According to optB88-vdW, CuAl3 (C2/c) has a calculated band gap Eg of 0.00 eV.